Computed values

- GaAs (111)A (clean, 2x2 reconstruction), reaction AsH3(g) → AsH2* + H* (dissociative adsorption; AsH2 goes to the Ga atom and H to the As atom) at two bonded surface atoms (bare Ga and bare As), surface cell area 1.66 nm²: transition-state theory on RPBE//r2SCAN+rVV10 (remark: r2SCAN+rVV10 missed its lab check on barriers) log10 r (r in s⁻¹ per free site), from the gas phase at 1 Torr and 400 °C -6.3, log10 r (r in s⁻¹ per free site), from the gas phase at 1 Torr and 550 °C -4.6, log10 r (r in s⁻¹ per free site), from the gas phase at 1 Torr and 700 °C -3.4
- α-cristobalite SiO2(101) with 4.9 single silanols per nm², reaction O-Si(SiCl3)(OH)2* + H2O → O-Si(OH)3* + SiHCl3 (co-reactant's ligand exchange; following O-H* + Si2Cl6 → O-Si(SiCl3)Cl2* + HCl and then O-Si(SiCl3)Cl2* + H2O → O-Si(SiCl3)Cl(OH)* + HCl and then O-Si(SiCl3)Cl(OH)* + H2O → O-Si(SiCl3)(OH)2* + HCl; the grafted Si is bonded to one O of the surface; SiCl3 = trichlorosilyl), 1.63 nm² cell: transition-state theory on r2SCAN+rVV10 (remark: this method missed its lab check on barriers; a higher saddle may lie on the way) log10 of the barrier-crossing rate in s⁻¹ per vacant site from the gas phase at 100 °C and 1 Torr -3.9, log10 of the barrier-crossing rate in s⁻¹ per vacant site from the gas phase at 200 °C and 1 Torr -2.8, log10 of the barrier-crossing rate in s⁻¹ per vacant site from the gas phase at 300 °C and 1 Torr -2.1, log10 of the barrier-crossing rate in s⁻¹ per vacant site from the gas phase at 400 °C and 1 Torr -1.7, log10(k/s⁻¹) from the adsorbed state at 100 °C -3.2, log10(k/s⁻¹) from the adsorbed state at 200 °C -0.1
- H-covered InN(0001) with a 2×2 N-adatom reconstruction, reaction Al(CH3)3(g) + H* → Al(CH3)2* + CH4(g) (exchange with a surface group; the molecule's C atom bonds to the surface group's H atom, and the rest of the molecule stays on the surface) at a surface N adatom, surface cell area 1.30 nm²: transition-state theory on rev-vdW-DF2//r2SCAN+rVV10 (remark: not checked against measurements) log10 r (r in s⁻¹ per free site), from the gas phase at 1 Torr and 550 °C 4.4, log10 r (r in s⁻¹ per free site), from the gas phase at 1 Torr and 700 °C 3.9, log10 of the rate constant in s⁻¹ from an intermediate at 400 °C 1.5, log10 of the rate constant in s⁻¹ from an intermediate at 550 °C 3.6, log10 of the rate constant in s⁻¹ from an intermediate at 700 °C 5.1
- otherwise H-covered AlN(0001) surface, reaction N2H4(g) + C2H5* → N2H3* + C2H6(g) (exchange with a surface group; the molecule's H atom bonds to the surface group's C atom, and the rest of the molecule stays on the surface) at a surface Al atom, H on three top atoms in four, a neighbouring Al bears H, 1.00 nm² cell: transition-state theory on HSE06-D3(BJ)//r2SCAN+rVV10 (remark: not checked against measurements; the surface rearranged as it relaxed) log10 of the barrier-crossing rate in s⁻¹ per vacant site from the gas phase at 1350 °C and 1 Torr 4.3, log10 of the barrier-crossing rate in s⁻¹ per vacant site from the gas phase at 1600 °C and 1 Torr 4.0, log10(k/s⁻¹) from the adsorbed state at 1100 °C 7.1, log10(k/s⁻¹) from the adsorbed state at 1350 °C 8.0, log10(k/s⁻¹) from the adsorbed state at 1600 °C 8.6
- H-terminated Ge(111) (one H per surface Ge atom), etch step (*Ge)3GeCl + HCl(g) → (*Ge)2GeCl2 + *GeH (HCl breaking the Ge-Ge back bond), 1.25 nm² supercell: transition-state theory on rev-vdW-DF2//r2SCAN+rVV10 (remark: r2SCAN+rVV10 missed its lab check on barriers) log₁₀ of the barrier-crossing rate (s⁻¹ per free site) from the gas phase at 25 °C and 1 Torr -24.9, log₁₀ of the barrier-crossing rate (s⁻¹ per free site) from the gas phase at 250 °C and 1 Torr -12.9, log₁₀ of the barrier-crossing rate (s⁻¹ per free site) from the gas phase at 600 °C and 1 Torr -6.4, log10(k/s⁻¹) for barrier crossing from the adsorbed state at 25 °C -19.1, log10(k/s⁻¹) for barrier crossing from the adsorbed state at 250 °C -5.8
- OH-terminated β-Ga₂O₃(010) with 5.8 terminal OH/nm² plus 5.8 bridging OH/nm², reaction O-GaCl2* + H2O → O-GaCl(OH)* + HCl (co-reactant's ligand exchange; following O-H* + GaCl3 → O-GaCl2* + HCl; the grafted Ga is bonded to one O and two OH of the surface), surface cell area 1.37 nm²: transition-state theory on HSE06-D3(BJ)//r2SCAN+rVV10 (remark: r2SCAN+rVV10 missed its lab check on barriers; the barrier may be largely the molecule's release from another site; the saddle may be that of another motion) log10 r (r in s⁻¹ per free site), from the gas phase at 1 Torr and 100 °C -5.5, log10 r (r in s⁻¹ per free site), from the gas phase at 1 Torr and 200 °C -4.1, log10 r (r in s⁻¹ per free site), from the gas phase at 1 Torr and 300 °C -3.2, log10 r (r in s⁻¹ per free site), from the gas phase at 1 Torr and 400 °C -2.5, log10(k/s⁻¹) from the adsorbed state at 100 °C -4.1, log10(k/s⁻¹) from the adsorbed state at 200 °C -0.7
- β-ZrF₄(100) with one added ZrF₄ unit, ligand transfer F* + SiCl3(CH3) → Cl* + SiFCl2(CH3), which hands Cl to the added Zr atom (originally bonded to 6 F), surface unit cell of 1.54 nm²: transition-state theory on ωB97M-V//r2SCAN+rVV10 (remark: r2SCAN+rVV10 missed its lab check on barriers) log10 r (r in s⁻¹ per free site) from the gas phase at 1 Torr, 150 °C -2.2, log10 r (r in s⁻¹ per free site) from the gas phase at 1 Torr, 250 °C -1.9, log10 r (r in s⁻¹ per free site) from the gas phase at 1 Torr, 350 °C -1.6, log10(k/s⁻¹) from the adsorbed state at 150 °C 4.4, log10(k/s⁻¹) from the adsorbed state at 250 °C 5.8, log10(k/s⁻¹) from the adsorbed state at 350 °C 6.8
- H-terminated Si(110) (one H per surface Si atom), etch step (*Si)(*SiH)2Si(CH3) + HF(g) → (*Si)(*SiH)SiF(CH3) + *SiH2 (HF breaking the Si-Si chain bond), 1.25 nm² supercell: transition-state theory on HSE06-D3(BJ)//r2SCAN+rVV10 with a CCSD(T) cluster correction (remark: r2SCAN+rVV10 missed its lab check on barriers) log₁₀ of the barrier-crossing rate (s⁻¹ per free site) from the gas phase at 25 °C and 1 Torr -34.6, log₁₀ of the barrier-crossing rate (s⁻¹ per free site) from the gas phase at 250 °C and 1 Torr -18.8, log₁₀ of the barrier-crossing rate (s⁻¹ per free site) from the gas phase at 600 °C and 1 Torr -10.2, log10(k/s⁻¹) for barrier crossing from the adsorbed state at 25 °C -27.3
- 4H-SiC(0001) surface with each topmost Si atom terminated by one H atom, etch step (*C)3Si• + CF4(g) → (*C)3SiF + CF3(g) (the dangling bond taking F from CF4), 0.98 nm² supercell: transition-state theory on RPBE//r2SCAN+rVV10 (remark: r2SCAN+rVV10 missed its lab check on barriers; on the hexagonally stacked one of this polytype's two terraces; semilocal DFT tends to lower or remove radicals' barriers) log₁₀ of the barrier-crossing rate (s⁻¹ per free site) from the gas phase at 25 °C and 1 Torr -15.3, log₁₀ of the barrier-crossing rate (s⁻¹ per free site) from the gas phase at 250 °C and 1 Torr -7.3, log₁₀ of the barrier-crossing rate (s⁻¹ per free site) from the gas phase at 600 °C and 1 Torr -2.8
- hydroxylated monoclinic HfO2(-111), with 2.3 terminal OH and 2.3 bridging OH per nm², reaction O-Ti(OiPr)3* + H2O → O-Ti(OH)(OiPr)2* + iPrOH (co-reactant's ligand exchange; following O-H* + Ti(OiPr)4 → O-Ti(OiPr)3* + iPrOH; the grafted Ti is bonded to two O of the surface), 1.31 nm² cell: transition-state theory on ωB97M-V//r2SCAN+rVV10 (remark: r2SCAN+rVV10 missed its lab check on barriers; the barrier may be largely the molecule's release from another site) log10 r (r in s⁻¹ per free site), from the gas phase at 1 Torr and 300 °C -1.7, log10 r (r in s⁻¹ per free site), from the gas phase at 1 Torr and 400 °C -1.2, log10(k/s⁻¹) from the adsorbed state at 100 °C -8.7, log10(k/s⁻¹) from the adsorbed state at 200 °C -4.2, log10(k/s⁻¹) from the adsorbed state at 300 °C -1.2, log10(k/s⁻¹) from the adsorbed state at 400 °C 0.9
- bare Cu(100) surface, reaction NH3 → NH2* + H* (dissociative adsorption), surface cell area 1.01 nm²: transition-state theory on rev-vdW-DF2//r2SCAN+rVV10 (remark: r2SCAN+rVV10 missed its lab check on barriers) log10 r (r in s⁻¹ per free site), from the gas phase at 1 Torr and 100 °C -5.4, log10 r (r in s⁻¹ per free site), from the gas phase at 1 Torr and 200 °C -3.8, log10 r (r in s⁻¹ per free site), from the gas phase at 1 Torr and 300 °C -2.7, log10 r (r in s⁻¹ per free site), from the gas phase at 1 Torr and 400 °C -1.9, log10(k/s⁻¹) from the adsorbed state at 100 °C -4.6, log10(k/s⁻¹) from the adsorbed state at 200 °C -1.1
- otherwise H-terminated diamond (111) surface, reaction H(g) + F* → HF(g) (abstraction by a radical) at a surface C atom, C-H at a neighbouring site, 0.88 nm² periodic surface cell: transition-state theory on ωB97M-V//r2SCAN+rVV10 with a CCSD(T) cluster correction (remark: r2SCAN+rVV10 missed its lab check on barriers) log10 r (r in s⁻¹ per free site), from the gas phase at 1 Torr and 700 °C 0.1, log10 r (r in s⁻¹ per free site), from the gas phase at 1 Torr and 900 °C 1.1, log10 r (r in s⁻¹ per free site), from the gas phase at 1 Torr and 1100 °C 1.8
- clean InP(110), reaction Sb(CH3)3(g) → Sb(CH3)2* + CH3* (dissociative adsorption; Sb(CH3)2 goes to the P atom and CH3 to the In atom) at two bonded surface atoms (bare In and bare P), 1.47 nm² cell: transition-state theory on HSE06-D3(BJ)//r2SCAN+rVV10 (remark: r2SCAN+rVV10 missed its lab check on barriers; a higher saddle may lie on the way) log10 of the barrier-crossing rate in s⁻¹ per vacant site from the gas phase at 400 °C and 1 Torr -4.5, log10 of the barrier-crossing rate in s⁻¹ per vacant site from the gas phase at 550 °C and 1 Torr -3.5, log10 of the barrier-crossing rate in s⁻¹ per vacant site from the gas phase at 700 °C and 1 Torr -2.8, log10(k/s⁻¹) from the adsorbed state at 400 °C -2.6, log10(k/s⁻¹) from the adsorbed state at 550 °C 0.1, log10(k/s⁻¹) from the adsorbed state at 700 °C 1.9
- hydroxylated monoclinic ZrO2(-111), with 4.5 bridging OH per nm², reaction O-Zr(NEt2)3* + H2O → O-Zr(NEt2)2(OH)* + HNEt2 (co-reactant's ligand exchange; following O-H* + Zr(NEt2)4 → O-Zr(NEt2)3* + HNEt2; the grafted Zr is bonded to two O of the surface), 1.33 nm² cell: transition-state theory on HSE06-D3(BJ)//r2SCAN+rVV10 (remark: r2SCAN+rVV10 missed its lab check on barriers; the barrier may be largely the molecule's release from another site) log10 of the barrier-crossing rate in s⁻¹ per vacant site from the gas phase at 300 °C and 1 Torr 0.7, log10 of the barrier-crossing rate in s⁻¹ per vacant site from the gas phase at 400 °C and 1 Torr 0.9, log10(k/s⁻¹) from the adsorbed state at 100 °C -4.1, log10(k/s⁻¹) from the adsorbed state at 200 °C -0.5, log10(k/s⁻¹) from the adsorbed state at 300 °C 1.9, log10(k/s⁻¹) from the adsorbed state at 400 °C 3.5
- bare α-Al2O3(0001), reaction SiCl4 → SiCl3* + Cl* (dissociative adsorption), 1.37 nm² surface cell: transition-state theory on rev-vdW-DF2//r2SCAN+rVV10 (remark: r2SCAN+rVV10 missed its lab check on barriers) log10 of the barrier-crossing rate in s⁻¹ per vacant site from the gas phase at 100 °C and 1 Torr 0.0, log10 of the barrier-crossing rate in s⁻¹ per vacant site from the gas phase at 200 °C and 1 Torr 0.2, log10 of the barrier-crossing rate in s⁻¹ per vacant site from the gas phase at 300 °C and 1 Torr 0.4, log10 of the barrier-crossing rate in s⁻¹ per vacant site from the gas phase at 400 °C and 1 Torr 0.6, log10(k/s⁻¹) from the adsorbed state at 100 °C 3.6, log10(k/s⁻¹) from the adsorbed state at 200 °C 5.4
- H/GaN(0001), reaction GeH4(g) + H* → GeH3* + H2(g) (exchange with a surface group; the molecule's H atom bonds to the surface group's H atom, and the rest of the molecule stays on the surface) at a surface Ga atom, H adatoms at 0.75 per surface atom, 1.05 nm² cell: transition-state theory on r2SCAN+rVV10 (remark: not checked against measurements) log10 r (r in s⁻¹ per free site), from the gas phase at 1 Torr and 700 °C 1.3, log10 r (r in s⁻¹ per free site), from the gas phase at 1 Torr and 900 °C 1.7, log10 r (r in s⁻¹ per free site), from the gas phase at 1 Torr and 1100 °C 2.0, log10(k/s⁻¹) from the adsorbed state at 700 °C 7.0, log10(k/s⁻¹) from the adsorbed state at 900 °C 7.8, log10(k/s⁻¹) from the adsorbed state at 1100 °C 8.4
- NH₂/NH-terminated a-Si₃N₄ (4.3 NH₂ nm⁻², 4.3 NH nm⁻²), etch step (*N)2(*NH)Si(NH2) + HF(g) → (*N)(*NH)SiF(NH2) + *NH (HF breaking the Si-N back bond (to *N), with a neighbouring group of the surface as the proton's relay), scission of the 1.85 Å bond at the Si with starting Si-N bonds of 1.71, 1.71, 1.81 and 1.85 Å, in-plane cell area 1.16 nm²: transition-state theory on RPBE//r2SCAN+rVV10 (remark: r2SCAN+rVV10 missed its lab check on barriers; a higher saddle may lie on the way; its edge-sharing tetrahedra may be unusually reactive; one patch of a glass that a learned potential made; one site of one small amorphous model; the saddle covers only a later part of the step; the surface is metastable, as it has a lower form) log₁₀ of the barrier-crossing rate (s⁻¹ per free site) from the gas phase at 250 °C and 1 Torr -3.7, log₁₀ of the barrier-crossing rate (s⁻¹ per free site) from the gas phase at 600 °C and 1 Torr -1.6, log10 of the barrier-crossing rate constant in s⁻¹, from an intermediate, at 25 °C -3.0, log10 of the barrier-crossing rate constant in s⁻¹, from an intermediate, at 250 °C 3.8, log10 of the barrier-crossing rate constant in s⁻¹, from an intermediate, at 600 °C 7.5
- bare zinc-blende ZnS(110), etch step SOCl2(g) → Cl (on 1 Zn) + SOCl (on 1 S) (SOCl2 breaking its S-Cl bond), 1.22 nm² cell: transition-state theory on RPBE//r2SCAN+rVV10 (remark: not checked against measurements; the saddle may be that of another motion) log10 r (r in s⁻¹ per free site) from the gas phase at 1 Torr, 25 °C -8.9, log10 r (r in s⁻¹ per free site) from the gas phase at 1 Torr, 250 °C -4.6, log10 r (r in s⁻¹ per free site) from the gas phase at 1 Torr, 600 °C -2.2
- (100) surface of Si₀.₅Ge₀.₅ in the 2×1 reconstruction with one H at each end of every dimer, etch step (*Ge)(*Si)(*SiH)GeH + HF(g) → (*Ge)(*Si)GeHF + *SiH2 (HF breaking the Ge-Si dimer bond), reacting Ge (pre-reaction bonds Ge–H 1.54, Ge–Si 2.40/2.46, Ge–Ge 2.44 Å), 2.46 Å bond broken, 1.22 nm² slab cell: transition-state theory on RPBE//r2SCAN+rVV10 (remark: r2SCAN+rVV10 missed its lab check on barriers; one random arrangement of the alloy) log₁₀ of the barrier-crossing rate (s⁻¹ per free site) from the gas phase at 25 °C and 1 Torr -21.0, log₁₀ of the barrier-crossing rate (s⁻¹ per free site) from the gas phase at 250 °C and 1 Torr -10.4, log₁₀ of the barrier-crossing rate (s⁻¹ per free site) from the gas phase at 600 °C and 1 Torr -4.7
- otherwise clean InSb(110), reaction H2(g) + Cl* → H* + HCl(g) (exchange with a surface group; the molecule's H atom bonds to the surface group's Cl atom, and the rest of the molecule stays on the surface) at a surface In atom, a neighbouring Sb bears H, 1.80 nm² cell: transition-state theory on rev-vdW-DF2//r2SCAN+rVV10 (remark: not checked against measurements; the products lie above the transition state) log10 r (r in s⁻¹ per free site), from the gas phase at 1 Torr and 300 °C -4.8, log10 r (r in s⁻¹ per free site), from the gas phase at 1 Torr and 400 °C -3.5, log10 r (r in s⁻¹ per free site), from the gas phase at 1 Torr and 500 °C -2.5
- HfF₄(100), ligand transfer F* + SnCl4 → Cl* + SnFCl3, which hands Cl to a top Hf atom (originally bonded to 6 F), surface unit cell of 1.52 nm²: transition-state theory on RPBE//r2SCAN+rVV10 (remark: r2SCAN+rVV10 missed its lab check on barriers; a higher saddle may lie on the way) log10 r (r in s⁻¹ per free site) from the gas phase at 1 Torr, 150 °C -13.6, log10 r (r in s⁻¹ per free site) from the gas phase at 1 Torr, 250 °C -11.0, log10 r (r in s⁻¹ per free site) from the gas phase at 1 Torr, 350 °C -9.2
- otherwise bare β2(2×4)-reconstructed InAs(001) surface, reaction PH3(g) + Cl* → PH2* + HCl(g) (exchange with a surface group; the molecule's H atom bonds to the surface group's Cl atom, and the rest of the molecule stays on the surface) at a surface In atom at the trench's edge, As-H at a neighbouring site, 2.96 nm² periodic surface cell: transition-state theory on HSE06-D3(BJ)//r2SCAN+rVV10 (remark: not checked against measurements; the products lie above the transition state; the saddle may be that of another motion) log10 r (r in s⁻¹ per free site), from the gas phase at 1 Torr and 400 °C -0.1, log10 r (r in s⁻¹ per free site), from the gas phase at 1 Torr and 550 °C 0.5, log10 r (r in s⁻¹ per free site), from the gas phase at 1 Torr and 700 °C 1.0, log10(k/s⁻¹) from the adsorbed state at 400 °C 3.5, log10(k/s⁻¹) from the adsorbed state at 550 °C 5.2, log10(k/s⁻¹) from the adsorbed state at 700 °C 6.4